Within DFT (PBEsol), Mg2Al3GaO8 (space group Cm, #8) is found to have an electron band mass of 0.37 m₀.
Within DFT-LDA, CsHgInI6 (space group P312, #149) is found to have an electron band mass of 0.44 m₀.
Mo2TeSe3 (space group C2/m, #12) was studied in r2SCAN+rVV10 (remark: doubtful), where its electron band mass equals 0.65 m₀.
Within WC, Pb2TiHfO6 (space group P4mm, #99) is found to have an electron band mass of 0.82 m₀.
AgIn4AlTe8 (space group P-42m, #111) was studied in mBEEF, where its electron band mass equals 0.14 m₀.
Na2HOCl (space group P21/m, #11) was studied in HSE06 hybrid DFT, where its electron band mass equals 0.44 m₀.
Within HSE06 hybrid DFT, potassium metagallate (space group P63/mmc, #194) is found to have an electron band mass of 0.34 m₀.
Within r2SCAN meta-GGA, ZnPb3S2Se2 (space group Pmm2, #25) (remark: doubtful) is found to have an electron band mass of 0.25 m₀.